We ran DFT (r2SCAN) on cesium cobalt oxide (CsCoO₂) (Fd3̄m) and found that its density is 5.02 g/cm³, its energy above competing phases is 62 meV/atom and its cohesive energy is 4.16 eV/atom.

We ran r²SCAN+rVV10 on rubidium silver vanadium sulfide (RbAg₂VS₄) (Ama2) and found that its net moment is 0.00 μB/atom.

When GeS (R3m) is calculated with r²SCAN+rVV10, the density is 4.23 g/cm³ and the cohesive energy is 3.77 eV/atom. Experimentally, GeS (Pnma) has a cohesive energy of 715 kJ/mol (heats of formation). Experimentally, GeS (amorphous) has a density of 3.31 g/cm³ (red-brown form, specific gravity).

When K2BaAs2 (I4/mmm) is calculated with hybrid DFT (HSE06), the net moment is 0.00 μB/atom.

We ran DD-r²SCANH with spin-orbit coupling on GeO (R3m) and found that its excess of the least direct gap over the band gap by DD-r2SCANH is 0.17 eV.

We ran r²SCAN+rVV10 on gadolinium bismuth iodide (GdBiI₆) (R3̄) and found that its energy of formation is -0.99 eV/atom.

We ran DFT (r2SCAN) on TiPd intermetallic (Cmcm) and found that its net moment is 0.00 μB/atom.

When potassium lutetium mercury fluoride (KLuHgF₆) (Imm2) is calculated with DFT (r2SCAN), the energy of formation is -3.15 eV/atom.

When NpRu₂ intermetallic (Fd3̄m) is calculated with DFT (PBE), the calculated band gap is 0.00 eV.

When barium beryllium hafnium oxide (Ba₂Be₂HfO₆) (R3̄m) is calculated with hybrid DFT (HSE06), the calculated least direct gap is 6.33 eV, the density is 6.41 g/cm³ and the energy above competing phases is 31 meV/atom.

When titanium nickel telluride (TiNi₄Te) (F4̄3m) is calculated with DFT (r2SCAN), the density is 8.71 g/cm³, the energy above competing phases is 295 meV/atom, the cohesive energy is 4.35 eV/atom and the states at Fermi level is 0.47 per eV per atom.

When iron cobalt rhodium silicide (Fe₂Co₃RhSi₂) (P4̄m2) is calculated with r²SCAN+rVV10, the largest atomic moment is 3.17 μB, the magnetisation is 1.49 T, the size of the spin polarisation at Fermi level is 13 % and the lead of parallel spins over the best other order is 69 meV per magnetic atom.

We ran DFT (r2SCAN) on cesium iron arsenide (Cs₃Fe₈As₈) (P4/mmm) and found that its largest atomic moment is 2.84 μB, its magnetisation is 0.00 T, its size of the spin polarisation at Fermi level is 0.0 % and its lead of parallel spins over the best other order is -351 meV per magnetic atom.

When Mo₃Co₂Be₁₈ intermetallic (Fd3̄m) is calculated with DFT (r2SCAN), the volume is 9.4 Å³/atom.

When PdRuF7 (P21/m) is calculated with r²SCAN+rVV10, the largest atomic moment is 1.52 μB, the magnetisation is 0.00 T and the lead of parallel spins over the best other order is -6 meV per magnetic atom.

When scheelite-type RbIO₄ is calculated with hybrid DFT (HSE06), the calculated band gap is 4.57 eV.

We ran r²SCANh on Li5ReO6 (C2/m) and found that its net moment is 0.00 μB/atom.

We ran DFT (r2SCAN) on beryllium nickel fluoride (BeNiF₅) (P4/n) and found that its net moment is 0.00 μB/atom.

When LaTiSbO6 (P312) is calculated with DFT (PBEsol), the rise of pressure for each kelvin at fixed volume and 300 K by PBEsol is 2.48 MPa/K.

When CuCo2(CN)3 (Cmc21) is calculated with DFT (r2SCAN), the volume is 11.4 Å³/atom.

When magnesium manganese arsenide (MgMn₃As₂) (P4/nmm) is calculated with DFT (r2SCAN), the net moment is 0.49 μB/atom.

When zavaritskite (BiOF) is calculated with DD-r²SCANH with spin-orbit coupling, the excess of the least direct gap over the band gap by DD-r2SCANH is 0.00 eV.

When Ba3Be2Si2O9 (C2) is calculated with PBEsol, quasi-harmonic to first order, the mean linear thermal expansion at 300 K by PBEsol is 12.3 10⁻⁶/K, the mean linear thermal expansion from 300 to 1000 K by PBEsol is 13.9 10⁻⁶/K and the mean Grüneisen parameter at 300 K by PBEsol is 1.34.

When gadolinium nickel carbide (GdNiC₂) (Amm2) is calculated with DFT (r2SCAN), the volume is 12.4 Å³/atom.